Computed values

Task: estimate the DFT-r2SCAN result for Sr4CaF10 (space group I4/m) (at 600 K).
Answer: ω at 50% κ<sub>ph</sub> accumulation (100 nm grains) 72 cm^-1 and ω at 90% κ<sub>ph</sub> accumulation (100 nm grains) 221 cm^-1

Q: What does r2SCAN+rVV10 give for 4H-tin(IV) sulfide (temp. 600 K)?
A: The cutoff frequency for 50% of the phonon heat transport is 57 cm^-1 and the cutoff frequency for 90% of the phonon heat transport is 134 cm^-1.

Task: estimate the DFT-r2SCAN result for Ca5Si2N6 (space group C2/c) (at 600 K).
Answer: cutoff frequency for 50% of the phonon heat transport 139 cm^-1 and cutoff frequency for 90% of the phonon heat transport 701 cm^-1

Q: What does HSE06 + SOC give for SnSrSe<sub>2</sub> (space group Cm, no. 8)?
A: The thermoelectric power of the undoped crystal at 300 K is 89 μV K⁻¹, the thermoelectric power of the undoped crystal at 600 K is 25 μV K⁻¹ and the thermoelectric power of the undoped crystal at 900 K is 4 μV K⁻¹.

Task: estimate the r2SCAN + SOC result for n-type carriers in potassium hexafluoroaurate (KAuF<sub>6</sub>) (space group R-3m, no. 166).
Answer: Seebeck coefficient α for a doping density of 1e+18/cm³ at 600 K -859 μV K⁻¹, Seebeck coefficient α for a doping density of 1e+19/cm³ at 600 K -661 μV K⁻¹, Seebeck coefficient α for a doping density of 1e+20/cm³ at 600 K -462 μV K⁻¹ and Seebeck coefficient α for a doping density of 1e+21/cm³ at 600 K -263 μV K⁻¹

Q: What does r2SCAN and r2SCAN+rVV10 give for potassium hexabromostannate (K<sub>2</sub>SnBr<sub>6</sub>) (space group P4/mnc, no. 128) (remark: has imaginary modes)?
A: The max. polar LO freq. is 236 cm^-1.

Q: What does r2SCAN + SOC give for valence-band holes in Ca<sub>5</sub>P<sub>3</sub>F (space group P6<sub>3</sub>/mcm, no. 193)?
A: The Seebeck coefficient α for a doping density of 1e+18/cm³ at 300 K is 309 μV K⁻¹, the Seebeck coefficient α for a doping density of 1e+19/cm³ at 300 K is 134 μV K⁻¹ and the Seebeck coefficient α for a doping density of 1e+20/cm³ at 300 K is 38 μV K⁻¹.

Task: estimate the HSE06 + SOC result for ZnIn2SnSb4 (space group I-42m).
Answer: intrinsic electron or hole concentration at 300 K 1.1e+16 cm^-3, intrinsic electron or hole concentration at 600 K 3.3e+17 cm^-3 and intrinsic electron or hole concentration at 900 K 2e+18 cm^-3

Q: What does DFT-r2SCAN give for magnesium aluminum oxide (MgAl<sub>2</sub>O<sub>4</sub>) (space group Cmcm, no. 63)?
A: The energy above hull (E<sub>hull</sub>) is 97 meV atom⁻¹, the cohesive energy (E<sub>coh</sub>) is 6.05 eV atom⁻¹ and the mass per unit volume is 3.96 g/cm^3.
Measurements on MgAl2O4 (Fd-3m) find a cohesive energy of 6.101 eV per atom. Measurements on MgAl2O4 (spinel, Fd-3m) find a density of 3.6 g/cm³ (298 K).

Q: What does r2SCAN+U and HSE06 give for Ba3CoNb2O9 (space group P-3m1)?
A: The static dielectric constant is 38.4.
When Ba3CoNb2O9 (P-3m1) is measured, the static permittivity is 32 (perovskite, ceramic, at microwave frequencies).

Task: estimate the DFT-HSE06 result for holes in hexagonal Dy(OH)3 (space group P63/m).
Answer: Seebeck coefficient α for a doping density of 1e+18/cm³ at 300 K 526 μV K⁻¹, Seebeck coefficient α for a doping density of 1e+19/cm³ at 300 K 330 μV K⁻¹, Seebeck coefficient α for a doping density of 1e+20/cm³ at 300 K 150 μV K⁻¹ and Seebeck coefficient α for a doping density of 1e+21/cm³ at 300 K 57 μV K⁻¹

Q: What does HSE06 + SOC give for n-type carriers in barium tellurite (BaTeO<sub>3</sub>) (space group P2<sub>1</sub>/m, no. 11)?
A: The Seebeck coefficient α for a doping density of 1e+18/cm³ at 300 K is -654 μV K⁻¹, the Seebeck coefficient α for a doping density of 1e+19/cm³ at 300 K is -455 μV K⁻¹, the Seebeck coefficient α for a doping density of 1e+20/cm³ at 300 K is -257 μV K⁻¹ and the Seebeck coefficient α for a doping density of 1e+21/cm³ at 300 K is -67 μV K⁻¹.

Task: estimate the DFT-r2SCAN result for MoLa<sub>2</sub>SiO<sub>8</sub> (space group P2<sub>1</sub>/c, no. 14) (temp. 600 K).
Answer: 100 × F<sub>cubic</sub>/F<sub>harmonic</sub> at classical thermal displacements 20, percentage of the inverse lifetime of heat-carrying phonons due to four-phonon collisions 17 and Wigner coherence term as a percentage of total κ<sub>L</sub> 58

Q: What does r2SCAN + SOC give for n-type carriers in lanthanum yttrium oxide (LaYO<sub>3</sub>) (space group Ibca, no. 73)?
A: The peak thermoelectric power factor per relaxation time at 300 K is 3.3 ×10¹⁰ W/(m K² s), the peak thermoelectric power factor per relaxation time at 600 K is 7.9 ×10¹⁰ W/(m K² s) and the peak thermoelectric power factor per relaxation time at 900 K is 11 ×10¹⁰ W/(m K² s).

Q: What does r2SCAN+rVV10 give for RbCdCl3 (space group Pnma)?
A: The d<sub>NN</sub>(Cd–Cl) is 2.52 Å and the d<sub>NN</sub>(Rb–Cl) is 3.26 Å.

Task: estimate the HSE06 + SOC result for CuHfGe (space group I4/mmm, no. 139).
Answer: intrinsic Seebeck coefficient at 300 K with DOS scattering -6 μV K⁻¹, intrinsic Seebeck coefficient at 600 K with DOS scattering -11 μV K⁻¹ and intrinsic Seebeck coefficient at 900 K with DOS scattering -16 μV K⁻¹

Q: What does r2SCAN+rVV10 give for Ga<sub>2</sub>SbP (space group P-4m2, no. 115) (temp. 300 K)?
A: The median free path ℓ of the phonons that carry heat is 240 nm, the median velocity of the phonons responsible for heat conduction is 2.4 km s⁻¹ and the median relaxation time τ of the heat carriers is 96 ps.

Task: estimate the r2SCAN+rVV10 and r2SCAN result for BaCuScTeSe2 (space group Cmcm).
Answer: effective LO phonon energy ħω_LO 22 meV

Task: estimate the DFT-r2SCAN result for PdLa<sub>2</sub>O<sub>4</sub> (space group P4/ncc, no. 130) (temp. 300 K).
Answer: κ<sub>L</sub> along a 7.3 W m⁻¹ K⁻¹, lattice thermal conductivity along the b axis 7.3 W m⁻¹ K⁻¹ and c-axis lattice thermal conductivity 7.3 W m⁻¹ K⁻¹

Task: estimate the r2SCAN+rVV10 result for AsSeS (space group P21) (remark: without LO-TO splitting).
Answer: highest optical phonon frequency at Γ 363 cm^-1

Task: estimate the r2SCAN+rVV10 result for CGT (CrGeTe<sub>3</sub>) (space group R-3, no. 148) (temp. 300 K).
Answer: grain-interior phonon thermal conductivity parallel to a at 100 nm grain size 5.9 W m⁻¹ K⁻¹, lattice thermal conductivity κ<sub>L</sub> of an individual 100 nm crystallite along the b axis 5.9 W m⁻¹ K⁻¹ and lattice thermal conductivity κ<sub>L</sub> of an individual 100 nm crystallite along the c axis 0.69 W m⁻¹ K⁻¹

Task: estimate the DFT-r2SCAN result for zircon-type scandium vanadate (space group I4<sub>1</sub>/amd, no. 141).
Answer: mean onsite force constant of the scandium atoms 181 N/m, mean onsite force constant of the vanadium atoms 812 N/m and mean onsite force constant of the oxygen atoms 251 N/m

Task: estimate the DFT-r2SCAN result for Pt<sub>4</sub>SeS<sub>3</sub> (space group P-4m2, no. 115).
Answer: maximum thickness-shear electromechanical coupling coefficient k² 0.2 %, maximum e<sub>31</sub>,f of a clamped film 0.11 C/m2 and highest piezoelectric harvester figure of merit 0.11 GPa

Q: What does r2SCAN + SOC give for n-type carriers in La<sub>4</sub>N<sub>2</sub>Se<sub>2</sub>S (space group C2/m, no. 12) (remark: The undoped crystal's own electrons and holes change the coefficient by 10 μV/K or more up to 10¹⁸ per cm³ at 900 K, and the second set's often at heavier doping and lower temperature too. Those values hang on the gap, and on giving electrons and holes the same relaxation time. r2SCAN usually makes a gap too narrow. HSE06 gives these bands a gap of 1.62 eV)?
A: The Seebeck coefficient α for a doping density of 1e+18/cm³ at 900 K is -652 μV K⁻¹, the Seebeck coefficient α for a doping density of 1e+19/cm³ at 900 K is -477 μV K⁻¹, the Seebeck coefficient α for a doping density of 1e+20/cm³ at 900 K is -280 μV K⁻¹ and the Seebeck coefficient α for a doping density of 1e+21/cm³ at 900 K is -92 μV K⁻¹.